GaAl3N4 (space group P3m1) (at 5 GPa) was studied in r2SCAN, where its change in volume equals -2.269 %. Within PBEsol, HfCo2Si2 (space group I4/mmm) (at 6 GPa) is found to have a change in volume of -2.699 %. Within HSE06+D3, P (space group R-3m) (at 2 GPa) is found to have a change in volume of -21.59 %. Within r2SCAN, YLaO2 (space group R-3m) (at 3 GPa) is found to have a change in volume of -2.865 %. wurtzite BeS (space group P6_3mc) (at 1.5 GPa) was studied in r2SCAN, where its change in volume equals -1.493 %. Within PBEsol, rutile SnO2 (at 15 GPa) is found to have a change in volume of -6.530 %. Within r²SCAN+D3(BJ), SiP (space group R3m) (at 2 GPa) is found to have a change in volume of -5.006 %. SnGe5Se5Te (space group P3m1) (at 1.5 GPa) was studied in HSE06, where its change in volume equals -3.954 %.